Simulation summary

[PBE+D3] monoclinic gallia(1 0 0) slab, 6.0 Å thick layer: calculated direct band gap = 2.261 eV; vs measured: bulk Ga2O3 (β, C2/m): smallest direct gap = 4.9 eV (ARPES)
[PBE+D3(BJ)] trigonal LaGaTe3 [#156] (remark: doubtful): hole effective mass mh* harmonically averaged over directions = 0.504 m₀
[PBE] NiAs-type chromium(II) telluride: calculated bandgap energy = 0.00 eV; vs measured: band gap = 0 eV (B8_1 (NiAs type), metallic, no gap)
[PBEsol] ilmenite-type lithium metaarsenate, Ge_As, substituted fraction x = 1/8 (remark: doubtful: it includes the strain energy of another functional's geometry): substitution energy = 0.45 eV
[PBE] monoclinic Cd3Mn2Te5 [#8], As_Te (site 3 of 5), substituted fraction x = 1/15: calculated E_gap (HOMO-LUMO) = 0.000 eV
[PBE+D3(BJ)] Hf2TaS5Se [Cm]: a-axis lattice constant = 13.21 Å, b-axis lattice constant = 3.509 Å, c-axis length = 8.416 Å, mass density = 6.880 g/cm^3, mean nearest-neighbour distance = 2.503 Å, cell angle beta (conventional cell) = 106.0 °
[PBE] cubic MgCdIn4O8 [#216]: relative permittivity εr (electronic contribution, averaged over directions) = 4.501, direction-averaged n(0) = 2.122, birefringence (ne − no) = 0.000
[r2SCAN] rhombohedral Y3Au4 [#148], Vac_Y^{0}, 28-atom host supercell: average DOS within approximately ±0.4 eV of the Fermi level = 0.656 states/eV per atom
[LDA] trigonal WSSe [#156], Cl_Se (site 1 of 4), substituted fraction x = 1/12 (remark: doubtful: it includes the strain energy of another functional's geometry): substitution energy = 0.55 eV
[PBE] FeCl3, sheet: a-axis lattice constant = 6.194 Å, separation of the outermost nuclei along the surface normal = 2.724 Å
[PBE] CaSr3 [Pm-3m], (111) surface, 6.8 Å film: mean nearest-neighbour distance = 3.961 Å, distance between the top and bottom atomic planes of the slab = 3.314 Å, shortest interatomic distance = 3.961 Å
[PBE+D3(BJ)] VF4 [P21/c]: formation enthalpy = -2.71 eV/atom; vs measured: formation enthalpy = -1343 kJ/mol (298 K)
[PBEsol] rhombohedral InAlTe3 [#148] (remark: doubtful): average DOS within approximately ±0.4 eV of the Fermi level = 0.085 states/eV per atom
[PBE] Fe3Co, slab model of the (010) surface, ≈8-Å-thick layer, film plane {110} in the underlying cubic frame: average DOS within approximately ±0.2 eV of the Fermi level = 0.882 states/eV per atom, spin polarisation in the vicinity of the Fermi level = -49.02 %, largest local magnetic moment (spin contribution) = 2.755 μB
[PBE] monoclinic Ge2SiC3 [#8]: θD from elastic constants = 758.6 K
[PBE+D3(BJ)] rhombohedral antimony(III) sulfide [#166], ultrathin sheet, number of layers: 3: IP = 5.51 eV